{"compound": "Si5C", "space_group": "P2/m", "method": "GFN1-xTB (tight binding)", "theoretical VBM–CBM gap [eV]": 0.00}
{"compound": "Al2 Ga1 N5 Sc2", "space_group": "R-3m, no. 166", "method": "GW (G0W0 from HSE06)", "theoretical VBM–CBM gap [eV]": 2.69}
{"compound": "Cr1 O2 Sr1", "space_group": "P4/mmm, no. 123", "system": "(100) biaxial strain, ε = +1%", "method": "HSE06", "theoretical VBM–CBM gap [eV]": 2.03}
{"compound": "Hf1 Sn4 Ti5", "space_group": "P4/m, no. 83", "system": "(001) biaxial strain, ε = +0.75%", "method": "LDA", "theoretical VBM–CBM gap [eV]": 0.00}
{"compound": "Se10 Ti4 Zr1", "space_group": "P-3m1, no. 164", "system": "pressure: 1 GPa", "method": "HSE06+D3(BJ)", "theoretical VBM–CBM gap [eV]": 0.00}
{"compound": "Fe1 Ni2 Te4", "space_group": "C2/m, no. 12", "system": "(100) biaxial strain, ε = +1%", "method": "HSE06", "remark": "doubtful", "theoretical VBM–CBM gap [eV]": 0.00}
{"compound": "In3 S1", "space_group": "Imm2, no. 44", "method": "HSE06", "remark": "doubtful: it relaxed to a cell whose proportions differ from the given one's by over 8%", "theoretical VBM–CBM gap [eV]": 0.00}
{"compound": "Ir3 Mn1", "space_group": "I4/mmm, no. 139", "system": "120° magnetic spiral", "method": "HSE06", "theoretical VBM–CBM gap [eV]": 0.00}